Calculated properties

product complex of the gas-phase ligand exchange MoOF4 + Al(N(CH3)2)3 → MoO(N(CH3)2)F3 + Al(N(CH3)2)2F, singlet spin state; PW6B95-D3(BJ)//ωB97X-D3(BJ) (remark: not checked against measurements); enthalpy change from the free reactants at 298 K: -217.2 kJ/mol
product complex of the gas-phase ligand exchange TiH2CpCl + SiH4 → TiH3Cp + SiH3Cl, singlet spin state; PW6B95-D3(BJ)//ωB97X-D3(BJ) (remark: not checked against measurements); enthalpy change from the free reactants at 298 K: 51.3 kJ/mol
product complex of the gas-phase protolysis Mo((CH3)3CN)2(N(CH3)2)2 + N2H4 → Mo((CH3)3CN)2(N(CH3)2)(NH2NH) + HN(CH3)2, singlet spin state; ωB97M-V//ωB97X-D3(BJ) (remark: not checked against measurements); enthalpy change from the free reactants at 298 K: -29.9 kJ/mol
an intermediate of the gas-phase ligand exchange In(CH3)Cl2 + Al(CH3)3 → In(CH3)2Cl + Al(CH3)2Cl, singlet, with both the old and the new bonds; PW6B95-D3(BJ)//ωB97X-D3(BJ) (remark: not checked against measurements); enthalpy change from the free reactants at 298 K: -95.1 kJ/mol
the reactant complex of the gas-phase abstraction Nb(N(CH3)2)5 + OH → Nb(CH3NCH2)(N(CH3)2)4 + H2O, doublet; r2SCAN-D4//ωB97X-D3(BJ) (remark: not checked against measurements); enthalpy change from the free reactants at 298 K: -219.5 kJ/mol
product complex for the gas-phase protonolysis reaction TaH₃I₂ + H₂ → TaH₄I + HI, singlet spin state; r2SCAN-D4//ωB97X-D3(BJ) (remark: not checked against measurements); enthalpy change from the free reactants at 298 K: 136.6 kJ/mol
gas-phase adduct of AlCl₂F with HCl preceding protonolysis to AlCl₃ and HF, singlet spin state; ωB97M-V//ωB97X-D3(BJ) (remark: not checked against measurements); enthalpy change from the free reactants at 298 K: -41.0 kJ/mol
the reactant complex of the gas-phase reaction Hf(CH3)2Cp2 + Si(OH)3(Si(OH)3) → Hf(Si(OH)3)(CH3)Cp2 + Si(OH)3(CH3), singlet; second reactant: a molecular model of an oxygen vacancy, which is an Si-Si bond; surface modeled: silica; PBE0-D3(BJ)//ωB97X-D3(BJ) (remark: not checked against measurements); enthalpy change from the free reactants at 298 K: -30.1 kJ/mol
an intermediate of the gas-phase ligand exchange Ti(CH3)Cl3 + Al(C2H5)3 → Ti(C2H5)Cl3 + Al(C2H5)2(CH3), singlet, with both the old and the new bonds; r2SCAN-D4//ωB97X-D3(BJ) (remark: not checked against measurements); enthalpy change from the free reactants at 298 K: -42.3 kJ/mol
the reactant complex of the gas-phase protolysis GaClF2 + HCl → GaCl2F + HF, singlet; PBE0-D3(BJ)//ωB97X-D3(BJ) (remark: not checked against measurements); enthalpy change from the free reactants at 298 K: -40.1 kJ/mol
product complex of the gas-phase protolysis Ta((CH3)3CN)(N(CH3)2)3 + (CH3)3CNH2 → Ta((CH3)3CNH)((CH3)3CN)(N(CH3)2)2 + HN(CH3)2, singlet spin state; r2SCAN-D4//ωB97X-D3(BJ) (remark: not checked against measurements); enthalpy change from the free reactants at 298 K: -32.9 kJ/mol
product complex of the gas-phase abstraction Ni(tmeda)Cl2 + NH2 → Ni(CH3N(CH2)CH2CH2N(CH3)CH3)Cl2 + NH3, doublet; tmeda: tetramethylethylenediamine; ωB97M-V//ωB97X-D3(BJ) (remark: not checked against measurements; spin-contaminated); enthalpy change from the free reactants at 298 K: -147.5 kJ/mol
reactant complex of the gas-phase insertion Ni(tmeda)Cl2 + SiCl2 → Ni(SiCl3)(tmeda)Cl, triplet; tmeda: tetramethylethylenediamine; r2SCAN-D4//ωB97X-D3(BJ) (remark: not checked against measurements); enthalpy change from the free reactants at 298 K: -116.3 kJ/mol
intermediate of the gas-phase ligand exchange ScCp2Cl + AlCl3 → ScCpCl2 + AlCpCl2, in the singlet state, with the new bonds and those yet to be cleaved; PW6B95-D3(BJ)//ωB97X-D3(BJ) (remark: not checked against measurements); enthalpy change from the free reactants at 298 K: -76.1 kJ/mol
the reactant complex of the gas-phase ligand exchange WHBr4 + BH3 → WH2Br3 + BH2Br, doublet; PW6B95-D3(BJ)//ωB97X-D3(BJ) (ωB97X-V for some structures) (remark: not checked against measurements; strong spin-orbit coupling is left out); enthalpy change from the free reactants at 298 K: -109.3 kJ/mol
product complex of the gas-phase ligand exchange Ru(acac)3 + BH3 → RuH(acac)2 + BH2OC(CH3)(CHC(CH3)(O)), doublet; acac: acetylacetonate; ωB97M-V//ωB97X-D3(BJ) (remark: not checked against measurements); enthalpy change from the free reactants at 298 K: -117.6 kJ/mol
intermediate of the gas-phase ligand exchange MnCp2 + AlH3 → MnHCp + AlH2Cp, sextet, with both the old and the new bonds; PBE0-D3(BJ)//ωB97X-D3(BJ) (remark: not checked against measurements; a ground state's spin is unsure); enthalpy change from the free reactants at 298 K: -106.3 kJ/mol
the reactant complex of the gas-phase abstraction Ru(cod)(CO)3 + CH3 → Ru(cyclo[CH2CH2CHCHCH2CHCHCH])(CO)3 + CH4, doublet; cod: 1,5-cyclooctadiene; PW6B95-D3(BJ)//ωB97X-D3(BJ) (remark: not checked against measurements); enthalpy change from the free reactants at 298 K: -5.2 kJ/mol
reactant complex of the gas-phase abstraction Ir(acac)3 + OH → Ir(CH3C(O)CHC(CH2)O)(acac)2 + H2O, doublet; acac: acetylacetonate; r2SCAN-D4//ωB97X-D3(BJ) (remark: not checked against measurements); enthalpy change from the free reactants at 298 K: -56.7 kJ/mol
reactant complex (RC) for RhF₆ + (CH₃)₂NNH₂ → Rh(CH₃N(CH₃)NH)F₅ + HF (protolysis, gas phase), on the quartet potential energy surface; ωB97M-V//ωB97X-D3(BJ) (remark: not checked against measurements); enthalpy change from the free reactants at 298 K: -361.5 kJ/mol
intermediate species in the vapor-phase ligand exchange of WBr₅ with AlCl₃ producing WBr₄Cl and AlBrCl₂, doublet, old and new bonds simultaneously present; r2SCAN-D4//ωB97X-D3(BJ) (remark: not checked against measurements; strong spin-orbit coupling is left out); enthalpy change from the free reactants at 298 K: -95.6 kJ/mol
intermediate species in the vapor-phase ligand exchange of Rh(CH₂CHCH₂)(CO)₂ with SiCl(CH₃)₃ producing RhCl(CO)₂ and Si(CH₂CHCH₂)(CH₃)₃, singlet, containing the reactant's Rh–C bond and the product's Rh–Cl bond but no other reacting bond; r2SCAN-D4//ωB97X-D3(BJ) (remark: not checked against measurements); enthalpy change from the free reactants at 298 K: 43.1 kJ/mol
an intermediate of the gas-phase ligand exchange Ru(CH2CHCH2)2(cod) + Al(CH3)3 → Ru(CH2CHCH2)(CH3)(cod) + Al(CH2CHCH2)(CH3)2, singlet, with both the old and the new bonds; cod: 1,5-cyclooctadiene; PW6B95-D3(BJ)//ωB97X-D3(BJ) (remark: not checked against measurements); enthalpy change from the free reactants at 298 K: 36.8 kJ/mol
the product complex of the gas-phase ligand exchange Al(CH3CH(CH3)O)(CH3)2 + SiCl(CH3)3 → Al(CH3)2Cl + Si(CH3)3(OCH(CH3)2), singlet; ωB97M-V//ωB97X-D3(BJ) (remark: not checked against measurements); enthalpy change from the free reactants at 298 K: -118.3 kJ/mol
reactant complex of the gas-phase protolysis ScCp3 + CH3OH → Sc(CH3O)Cp2 + CpH, singlet spin state; ωB97M-V//ωB97X-D3(BJ) (remark: not checked against measurements); enthalpy change from the free reactants at 298 K: -58.8 kJ/mol
an intermediate of the gas-phase ligand exchange Rh(CH3)2Cl + Al(CH3)3 → Rh(CH3)3 + Al(CH3)2Cl, singlet, with both the old and the new bonds; PW6B95-D3(BJ)//ωB97X-D3(BJ) (remark: not checked against measurements); enthalpy change from the free reactants at 298 K: -184.2 kJ/mol
gas-phase adduct of Ta(CH₃)₂(OH)Cl₂ with H₂O preceding protonolysis to Ta(CH₃)(OH)₂Cl₂ and CH₄, singlet spin state; PBE0-D3(BJ)//ωB97X-D3(BJ) (remark: not checked against measurements); enthalpy change from the free reactants at 298 K: -23.7 kJ/mol
the product complex of the gas-phase ligand exchange TiBr4 + Ga(CH3)3 → Ti(CH3)Br3 + Ga(CH3)2Br, singlet; r2SCAN-D4//ωB97X-D3(BJ) (remark: not checked against measurements); enthalpy change from the free reactants at 298 K: -35.9 kJ/mol
the product complex of the gas-phase protolysis CuCl + HBr → CuBr + HCl, singlet; PBE0-D3(BJ)//ωB97X-D3(BJ) (remark: not checked against measurements); enthalpy change from the free reactants at 298 K: -102.6 kJ/mol
product complex of the gas-phase ligand exchange WH2Cp2 + BCl3 → WHCp2Cl + BHCl2, singlet spin state; ωB97M-V//ωB97X-D3(BJ) (remark: not checked against measurements); enthalpy change from the free reactants at 298 K: -49.0 kJ/mol
post-reaction complex for the gas-phase ligand metathesis InF₃ + BCl₃ → InClF₂ + BCl₂F, singlet spin state; PW6B95-D3(BJ)//ωB97X-D3(BJ) (remark: not checked against measurements); enthalpy change from the free reactants at 298 K: -192.9 kJ/mol
the reactant complex of the gas-phase ligand exchange GeH2Cl2 + AlH3 → GeH3Cl + AlH2Cl, singlet; PBE0-D3(BJ)//ωB97X-D3(BJ) (remark: not checked against measurements); enthalpy change from the free reactants at 298 K: -46.6 kJ/mol